DFT results

r²SCAN gives the (10-10) surface of intermetallic BaCu2Al [P6_3/mmc, No. 194] (d_slab = 7.4 Å) a density of states N(E) averaged over approximately EF ± 0.2 eV of 0.518 states/eV per atom.

r²SCAN gives the (100) surface of TiZnBi [I4/mmm] (12.5 Å film) a density of states N(E) averaged over approximately EF ± 0.2 eV of 0.739 states/eV per atom.

PBEsol+U predicts that a film, in (100) orientation, of lanthanum tin oxide LaSnO (thickness ≈ 10 Å, indices referred to the ordered cell, Lu substituted for the outermost La) has a density of states N(E) averaged over approximately EF ± 0.2 eV of 0.225 states/eV per atom.

rev-vdW-DF2 gives a film, in (110) orientation, of intermetallic W2PtPd3 (thickness ≈ 9 Å, indices referred to the ordered cell, Ag substituted for the outermost Pd) a density of states N(E) averaged over approximately EF ± 0.2 eV of 0.598 states/eV per atom.

PBEsol predicts that intermetallic Y6Ga2Al [P-62m, No. 189] has a density of states N(E) averaged over approximately EF ± 0.2 eV of 1.410 states/eV per atom, a Hill shear modulus of 20.56 GPa, a modulus of elasticity (Hill average) of 55.05 GPa, an elastic stiffness coefficient c11 of 76.23 GPa, an elastic stiffness coefficient c12 of 49.81 GPa and an elastic stiffness coefficient c13 of 46.51 GPa.

rev-vdW-DF2 gives the (11-20) surface of Si3CGe2 [P3m1, No. 156] (d_slab = 7.3 Å) a density of states N(E) averaged over approximately EF ± 0.2 eV of 0.173 states/eV per atom.

PBEsol gives intermetallic RuIrCo4 [Amm2, No. 38] a density of states N(E) averaged over approximately EF ± 0.2 eV of 1.056 states/eV per atom, a degree of spin polarisation around EF of -14.47 %, a Hill shear modulus of 134.2 GPa, a modulus of elasticity (Hill average) of 345.8 GPa, a maximum local spin moment of 1.578 μ_B and a Poisson's ratio (Hill) of 0.288.

LDA predicts that the (110) surface of intermetallic LaPtAuGa2 [P4/nmm, No. 129] (d_slab = 8.7 Å) (remark: doubtful) has a density of states N(E) averaged over approximately EF ± 0.2 eV of 0.645 states/eV per atom.

r²SCAN gives the (101) surface of intermetallic Hf5Ru4Ni [P4/mmm, No. 123] (d_slab = 12.5 Å) (remark: doubtful: the cells may differ in a second way, such as a distortion that only some of them made, so their differences needn't come from the stated change) a density of states N(E) averaged over approximately EF ± 0.2 eV of 0.545 states/eV per atom.

r²SCAN predicts that the (100) surface of Ag2H2F5 [Immm, No. 71] (d_slab = 3.5 Å) has a density of states N(E) averaged over approximately EF ± 0.2 eV of 0.391 states/eV per atom.

WC predicts that a film, in (110) orientation, of intermetallic CaPdBi (thickness ≈ 7 Å) (remark: doubtful) has a density of states N(E) averaged over approximately EF ± 0.2 eV of 0.734 states/eV per atom.

PBEsol gives the (10-10) surface of intermetallic SrMgAu2Ga2 [P-3m1, No. 164] (d_slab = 7.7 Å) (remark: doubtful) a density of states N(E) averaged over approximately EF ± 0.2 eV of 0.595 states/eV per atom.

EV93 predicts that the (10-10) surface of intermetallic Co2AuCuSn4 [P-3m1, No. 164] (d_slab = 10.5 Å) has a density of states N(E) averaged over approximately EF ± 0.2 eV of 0.748 states/eV per atom.

PBEsol predicts that the (100) surface of Sc5Co [C2/m] (15.2 Å film) has a density of states N(E) averaged over approximately EF ± 0.2 eV of 1.420 states/eV per atom.

mBEEF gives a film, in (11-20) orientation, of intermetallic SrAu2AgAl2 (~9 Å thick, outermost Ag replaced by Li) (remark: doubtful) a density of states N(E) averaged over approximately EF ± 0.2 eV of 0.556 states/eV per atom.

HSE06 gives the (010) surface of CoCuInBi [Pmc21] (5.5 Å film) a density of states N(E) averaged over approximately EF ± 0.2 eV of 0.233 states/eV per atom and a maximum local spin moment of 1.917 μ_B.

HSE06 predicts that the (110) surface of intermetallic Pd2Ni [Immm, No. 71] (d_slab = 10.8 Å) has a density of states N(E) averaged over approximately EF ± 0.2 eV of 0.400 states/eV per atom, a degree of spin polarisation around EF of -39.17 % and a maximum local spin moment of 1.480 μ_B.

r²SCAN gives the (100) surface of palladium silicide Pd2Si [P4/nmm, No. 129] (d_slab = 7.4 Å) a density of states N(E) averaged over approximately EF ± 0.2 eV of 0.322 states/eV per atom.

PBEsol gives the (0001) surface of Ni3Sn [P63/mmc] (6.3 Å film) a density of states N(E) averaged over approximately EF ± 0.2 eV of 1.299 states/eV per atom.

PBEsol gives the titanium niobium carbide TiNbC2 [P4/mmm, No. 123] a density of states N(E) averaged over approximately EF ± 0.2 eV of 0.319 states/eV per atom and an average vF of 6.423 10⁵ m/s.

PBEsol gives the (010) surface of CaYPt2 [Amm2] (9.6 Å film) a density of states N(E) averaged over approximately EF ± 0.2 eV of 0.586 states/eV per atom.

PBEsol predicts that the (11-20) surface of calcium plutonium oxide CaPuO4 [R-3m, No. 166] (d_slab = 7.7 Å) (remark: doubtful) has a density of states N(E) averaged over approximately EF ± 0.2 eV of 0.682 states/eV per atom and a degree of spin polarisation around EF of 100 %.

LDA gives the (100) surface of barium ruthenium phosphide BaRuP [P4/nmm, No. 129] (d_slab = 8.1 Å) a density of states N(E) averaged over approximately EF ± 0.2 eV of 0.779 states/eV per atom.

r²SCAN+SOC gives the (10-10) surface of Y4AuCu2Zn [R-3m] (7.1 Å film) a density of states N(E) averaged over approximately EF ± 0.2 eV of 0.831 states/eV per atom.